{"formula": "non-crystalline InGaZnO4", "case": "Ga atom (with a share of the trapped electrons; neighbours O at 1.88, 1.89 and 1.90 Å; nearest metal Ga at 2.60 Å; 1.56 Å from the defect) at an O vacancy (charge 0; the missing O was bonded to 2 Ga and 1 Zn; nearest metals Ga at 1.6 Å, Ga at 1.6 Å, Zn at 2.0 Å, Zn at 3.8 Å and In at 3.8 Å)", "xc": "HSE06 on r2SCAN geometries", "remark": "such values missed their lab check; a learned potential made the glass", "⁷¹Ga quadrupole coupling C_Q (eQV_zz/h) [MHz]": 14.0, "electric field gradient asymmetry parameter": 0.31}